Computed values

Compound, Symmetry, Case, Functional, Formation energy from the elements [eV per atom]
PdPtGe₂, "P4mm, tetragonal", starting from the P4mm structure, PBE, -0.37